Computed values

gas-phase protolysis ScCp3 + CH3OH → Sc(CH3O)Cp2 + CpH; transition-state theory with Eckart tunneling on ωB97M-V//ωB97X-D3(BJ) (remark: this method missed its lab check on rates; overstated, as the saddle lies below the reactants); log10 rate constant (cm3 molecule-1 s-1, 100 °C, high-P limit): -11.1; log10 rate constant (cm3 molecule-1 s-1, 200 °C, high-P limit): -11.8; log10 rate constant (cm3 molecule-1 s-1, 300 °C, high-P limit): -12.2; log10 rate constant (cm3 molecule-1 s-1, 400 °C, high-P limit): -12.4
α-cristobalite SiO2(101) surface with 4.9 single silanol groups per nm², band of the O-H stretch of OH bonded to Si (one mode per cell) at the reacting site before the step O-MoOCl3* + NH3 → O-MoOCl2(NH2)* + HCl (earlier: MoOCl4 binds at O-H and loses Cl as HCl), lateral cell size 1.6 nm²; r2SCAN+rVV10 (remark: not checked against measurements); integrated IR absorption intensity per cell, polarised along the surface normal: 9.6 km/mol
a-In–Ga–Zn–O with cation ratio In:Ga:Zn = 2:1:3, O atom (bonded to 4 Zn; 3.28 Å from the defect) at an O vacancy holding one H (charge -1; as H on metal; the missing O was bonded to 2 In and 2 Zn; nearest metals In at 2.2 Å, In at 2.3 Å, Zn at 2.4 Å, Ga at 2.9 Å and Zn at 3.0 Å); HSE06 on r2SCAN geometries (remark: such values missed their lab check; a learned potential made the glass; it may ionize in a larger cell; metals trap two of the electrons, and in HSE06 such forms are almost never as stable as charge +1); ¹⁷O quadrupole coupling C_Q (eQV_zz/h): -2.65 MHz
non-crystalline In-Ga oxide of metal composition In:Ga = 3:1, O atom (bonded to 2 In and 1 Ga; 3.16 Å from the defect) at interstitial H (charge -1; as H on metal; nearest metals In at 1.8 Å, In at 2.1 Å, In at 2.3 Å, In at 2.8 Å and In at 3.5 Å); LAK on r2SCAN geometries (remark: such values missed their lab check; a learned potential made the glass; usually not the lowest form at this charge); ¹⁷O quadrupole coupling C_Q (eQV_zz/h): 5.42 MHz
a-In–Ga–Zn–O with cation ratio In:Ga:Zn = 1:4:1, O atom (bonded to 2 Ga and 1 Zn; 2.94 Å from the defect) at interstitial H (charge +1; as a hydroxyl; nearest metals Ga at 2.3 Å, Ga at 2.6 Å, In at 2.7 Å, Zn at 3.0 Å and Ga at 3.2 Å); r²SCAN (remark: not checked against measurements; a learned potential made the glass; without the cell's charged background, about 0.2 eV higher per unit of positive charge; with the core hole its sign may differ); initial-state oxygen 1s core-electron binding energy minus its mean value in the film without defects: 0.55 eV; initial-state O 1s core-level binding energy shift relative to the same atom in the defect-free structure: 0.36 eV
hydroxylated hexagonal La2O3(0001) surface with 10.0 OH/nm², reaction O-La(iPrCp)2* + H2O → O-La(iPrCp)(OH)* + iPrCpH (co-reactant's ligand exchange; following O-H* + La(iPrCp)3 → O-La(iPrCp)2* + iPrCpH; the grafted La is bonded to one O and two OH of the surface), 1.20 nm² slab cell; transition-state theory on r2SCAN+rVV10 (remark: this method missed its lab check on barriers; the barrier may be largely the molecule's release from another site; the products lie above the transition state); log10(k/s⁻¹) from the adsorbed state at 300 °C: 6.9; log10(k/s⁻¹) from the adsorbed state at 400 °C: 7.8
amorphous form of In2O3, H atom (neighbours In at 2.11 Å (which has 6 O), In at 2.20 Å (5 O), In at 2.40 Å (5 O); nearest O at 2.44 and 2.61 Å) at interstitial H (charge -1; as H on metal; nearest metals In at 2.1 Å, In at 2.2 Å, In at 2.4 Å, In at 2.5 Å and In at 3.2 Å); LAK on r2SCAN geometries (remark: such values missed their lab check, which had only other elements; a learned potential made the glass; usually not the lowest form at this charge; includes a lasting rearrangement of the glass); C_Q (e²qQ/h) of ²H: -0.020 MHz; asymmetry parameter of the nuclear quadrupole interaction: 0.20
amorphous Ga2O3, O atom (bonded to 3 Ga; 3.57 Å from the defect) at an O vacancy with one H 2.5 Å away (charge -1; as H on metal; the missing O was bonded to 3 Ga; the metals nearest to the vacant site are Ga at 1.1 Å, Ga at 1.6 Å, Ga at 2.5 Å, Ga at 3.1 Å and Ga at 3.4 Å); LAK on r2SCAN geometries (remark: such values missed their lab check; a learned potential made the glass; metals trap two of the electrons); ¹⁷O quadrupole coupling C_Q (eQV_zz/h): 5.73 MHz